DFT results

Within HISS, a Si dangling bond with three Si back-bonds in the near-interface region of Si(001) covered by Si2N2O (1.0 Å into the Si from interface 2, total charge -1, reaction: Si-H + H in a bond of the channel → bare Si + H2) (remark: one path at one site in one model; the bonds that change differ from those named; the same calculation in HSE06 missed its lab check) is found to have an energy of the initial state relative to the neutral dangling bond alone, H2 in the gas and an electron at the conduction edge of Si of -0.58 eV and an energy of the transition state relative to the neutral dangling bond alone, H2 in the gas and an electron at the conduction edge of Si of 1.62 eV. a Si dangling bond backed by two O and one Si near the SiO2/Si(110) interface (1.4 Å into the amorphous SiO2 from interface 1, total charge -1, reaction: Si-H + H in a bond of the channel → bare Si + H2) was studied in HSE06 (remark: one path at one site in one model; the bonds that change differ from those named; this method missed its lab check), where its energy of the initial state relative to the neutral dangling bond alone, H2 in the gas and an electron at the conduction edge of Si equals -0.28 eV and its energy of the transition state relative to the neutral dangling bond alone, H2 in the gas and an electron at the conduction edge of Si equals 1.50 eV.